Calculated properties

[r2SCAN+U] FeSr₃Ge₂O₉ in P-3m1: spectral width of the hyperbolic regime = 0.06 eV, average interband ε₂ between 800 and 2500 nm = 5.9
[r2SCAN meta-GGA] Fe₅Zr₂B₄ in Fmmm: ρλ figure of merit along the worst transport axis = 22.1 ×10⁻¹⁶ Ω m², current spin polarisation P = 1 %
[r2SCAN+rVV10] Ba₂SiSe₄ in Ama2: average volume per atom = 32 Å3/atom
[r2SCAN meta-GGA] Sc₂Y₂Ge₂C in I4/mmm: DOS(EF) = 0.056 per eV per atom
[r2SCAN+rVV10] Ba4AgI2Br in P2/m: zz component of the Ag electric-field-gradient tensor in its principal axis system = 4.22 ×10²¹ V/m², ηQ(Ag) = 0.83, zz component of the Br electric-field-gradient tensor in its principal axis system = -2.90 ×10²¹ V/m², ηQ(Br) = 0.46, Br NQCC (absolute value) = 21.7 MHz, highest ν_NQR(Br) = 11.2 MHz
[r2SCAN meta-GGA] PtGeSe in P213: zz component of the Ge electric-field-gradient tensor in its principal axis system = 13.3 ×10²¹ V/m², ηQ(Ge) = 0.00, Ge NQCC (absolute value) = 63.0 MHz, highest ν_NQR(Ge) = 10.5 MHz, zz component of the Se electric-field-gradient tensor in its principal axis system = -1.35 ×10²¹ V/m², ηQ(Se) = 0.00
[r2SCAN+U] Ni₂MgO₄ in C2/m: elastic constant C46 = 29.4 GPa
[r2SCAN meta-GGA] Cu₂Co₃Y in P6/mmm: imaginary part of the interband dielectric function at 3 eV = 13, imaginary part of the interband dielectric function at 5 eV = 6.7